Computed values

Mg4In3Al5S16 [P-1] by HSE06 => theoretical band gap 3.22 eV
monoclinic CaBiGe(OH)Se3 [C2/m, no. 12] by HSE06 => theoretical band gap 1.15 eV
Li6Ba8Mg2NF23 [Pmmn] by r²SCAN => theoretical band gap 3.02 eV
LiBa7Ir8F48 [P1] by HSE06 => theoretical band gap 0.00 eV